Computed values

Crystal; Space group; System; Theory; Minimum Ba–P interatomic distance in charge state +1 [Å]; Ba dopant offset from the lattice site at q = +1 [Å]; Minimum Ba–P interatomic distance in charge state 0 [Å]; Ba dopant offset from the lattice site at q = 0 [Å]; Minimum Ba–P interatomic distance in charge state -1 [Å]; Ba dopant offset from the lattice site at q = -1 [Å]
indium aluminum phosphide InAl3P4; P-43m, cubic; Ba substitutional on In, alloy with an ordered atomic arrangement; HSE; 2.89; 0.83; 2.87; 0.46; 2.87; 0.12